Simulation summary

rVV10 run on β-AlLi in Fd-3m, no. 227 finished: formation energy per atom = -0.18 eV atom⁻¹; vs experiment: formation enthalpy = -13 kcal/mol (298 K)
PET-OMATPES (a learned potential that was trained on r2SCAN), at its own relaxed structure and not DFT's run on rocksalt CaSe finished: formation energy per atom = -2.32 eV atom⁻¹; vs experiment: formation enthalpy = -368.2 kJ/mol (B1, 298.15 K)